Computed values

sodium barium protactinium sulfide (Na3Ba2PaS6) (C2/m); r²SCAN+rVV10; average electron effective mass 37.00 m0
Na2Ag(CO3)2 (P21/c); r²SCAN; average electron effective mass 6.20 m0
lanthanum molybdenum oxide (LaMo2O6) (P21); r²SCAN+U; average electron effective mass 43.00 m0
Rb6CdBr8 (Fm-3m); r²SCAN+rVV10; average electron effective mass 0.52 m0